DFT results

Within r²SCAN, ScRhGe (P-62m, hexagonal) (+1.6% uniaxial strain parallel to [11-20]) is found to have a mean strain normal to the load axis of -0.482 %.
CoCu<sub>3</sub> (Pm-3m, cubic) (++−− spin pattern) was studied in GGA-PBEsol, where its highest spin moment of any atom equals 1.338 μB, its energy relative to the state initialized with parallel spins equals 32.77 meV per Co atom and its density of states N(E) averaged over approximately E<sub>F</sub> ± 0.4 eV equals 1.223 states/eV per atom.
HfGeSeTe<sub>3</sub> (Cmc2<sub>1</sub>, orthorhombic) (at p = 6 GPa) was studied in r2SCAN+D3(BJ), where its mean atomic volume equals 24.8 A^3/atom.
Cr<sub>3</sub>Cu (Cmmm, orthorhombic) was studied in SevenNet-0 (machine-learned potential), where its compression modulus equals 182 GPa.
Within r2SCAN+SOC, NaAu<sub>3</sub>VTe<sub>4</sub> (P-43m, cubic) is found to have a density of states N(E) averaged over approximately E<sub>F</sub> ± 0.2 eV of 0.318 states/eV per atom, a highest spin moment of any atom of 1.583 μB and a magnitude of the largest atomic orbital magnetic moment of 0.044 μB.
Within LAK, scandium tantalate (ScTaO<sub>4</sub>) (P2<sub>1</sub>, monoclinic) (remark: doubtful) is found to have a harmonic average of the effective mass of holes over crystal directions of 3.171 m_e.
Ag2Tl (Cmcm) was studied in OFR2, where its calculated bandgap equals 0.00 eV.
CsYHgSe<sub>3</sub> (Cmcm, orthorhombic) (-0.75% uniaxial strain parallel to [010]) was studied in vdW-DF-C09, where its CBM effective mass equals 0.22 m_e.
Within GGA-PBEsol, Na3BrI2 (Imm2) is found to have a ρ of 2.736 g/cm3, a mean nearest-neighbour distance of 2.908 angstrom, a lattice parameter a of 4.871 angstrom, a b of 14.69 angstrom, a unit cell dimension c of 6.832 angstrom and a ⟨d⟩ from the Na site to its 4 NNs of 2.984 angstrom.
Mn2Co3Ge (P63/mmc) was studied in GGA-PBEsol, where its magnetization M equals 1.65 Bohr magnetons per atom.
AgAlSnTe<sub>4</sub> (I-4, tetragonal) was studied in r²SCAN, where its mean atomic volume equals 33.9 A^3/atom.
Within M08-SO, C<sub>22</sub>H<sub>24</sub>S<sub>2</sub> (P-1, triclinic) (at p = 3 GPa) is found to have a calculated bandgap of 5.45 eV.